DFT results

formula & case & method & remark & polar soft-mode frequency ω$_{SM}$ along a [cm-1] & soft-mode wavenumber along b [cm-1] & soft-mode frequency along the c axis [cm-1] & soft-mode share of the a-axis lattice permittivity & proportion of the ionic dielectric response along b arising from the soft phonon & soft-mode share of the c-axis lattice permittivity \\
\hline
LaAlO$_{3}$ perovskite & stress-free, space group Imma, pseudocubic axes a ≤ b ≤ c & LDA & the same calculation in r2SCAN+rVV10 missed its lab check & 182 & 176 & 176 & 0.78 & 0.43 & 0.43 \\